Simulation summary

We ran r²SCAN on a Si dangling-bond center (•Si≡N3) with its Si replaced by P near the interface between SiO2 and the underlying Si3N4 (6.8 Å into the amorphous Si3N4 from interface 1) (remark: one site in one model; not checked against measurements) and found that its passivation reaction energy (negative if exothermic) exchanging atoms with black P and Si (Fermi level at mid-gap of amorphous Si3N4) is 1.86 eV.